First-principles data

PBEsol on r2SCAN+rVV10 geometries gives BaTiO<sub>3</sub> in the perovskite structure with 2 Nd and 2 Al substituting for Ba and Ti, respectively, per 8 f.u. (Cm (No. 8), single SQS cell at zero stress, a ≤ b ≤ c in the pseudocubic setting) (remark: not checked against measurements) a site-averaged aa component of the O Born effective charge tensor of -3.04 e, an avg. O Born effective charge (BEC, bb component) of -2.96 e and a Born effective charge along c averaged over all O ions of -2.96 e.

PBEsol on r2SCAN+rVV10 geometries predicts that the Ruddlesden–Popper (RP) compound Ca<sub>4</sub>Hf<sub>3</sub>O<sub>10</sub> ((001)-oriented film under +2% biaxial strain, space group P21/c, axes of the ideal Ruddlesden-Popper cell with a ≤ b) (remark: not checked against measurements; the Ruddlesden-Popper cell can't hold tilts that may lower it) has a site-averaged aa component of the O Born effective charge tensor of -2.61 e, an avg. O Born effective charge (BEC, bb component) of -2.61 e and a Born effective charge along c averaged over all O ions of -2.56 e.

PBEsol on r2SCAN+rVV10 geometries predicts that anatase TiO2 with 1 In for Ti and 1 interstitial H in 16 formula units (lowest arrangement found, stress-free, space group Pm, the ideal anatase cell's axes a ≤ b) (remark: not checked against measurements) has a site-averaged aa component of the O Born effective charge tensor of -3.19 e, an avg. O Born effective charge (BEC, bb component) of -3.03 e, a Born effective charge along c averaged over all O ions of -2.76 e, a site-averaged aa component of the H Born effective charge tensor of 0.61 e, an avg. H Born effective charge (BEC, bb component) of 0.59 e and a Born effective charge along c averaged over all H ions of 0.40 e.

PBEsol on r2SCAN+rVV10 geometries gives the Ruddlesden–Popper (RP) compound Ba<sub>5</sub>Zr<sub>4</sub>O<sub>13</sub> (stress-free, space group Ccce, the ideal Ruddlesden-Popper cell's axes a ≤ b) (remark: not checked against measurements; its symmetry isn't settled) a site-averaged aa component of the O Born effective charge tensor of -2.88 e, an avg. O Born effective charge (BEC, bb component) of -2.88 e and a Born effective charge along c averaged over all O ions of -2.88 e.

PBEsol on r2SCAN+rVV10 geometries gives perovskite SrZrO3 with 1 Sc for Zr and 1 Ta for Zr in 8 formula units (lowest arrangement found, stress-free, space group P-1, pseudocubic axes a ≤ b ≤ c) (remark: not checked against measurements) a site-averaged aa component of the O Born effective charge tensor of -2.78 e, an avg. O Born effective charge (BEC, bb component) of -2.81 e and a Born effective charge along c averaged over all O ions of -2.82 e.